Formula  Space group  Theory  Formation energy per atom [eV/atom]  expt.
orthorhombic TiSi (titanium monosilicide)  Pnma, no. 62  PBEsol on r²SCAN geometries  -0.85  TiSi (orthorhombic, Pnma): formation enthalpy -39.2 kcal/mol, or -0.85 eV/atom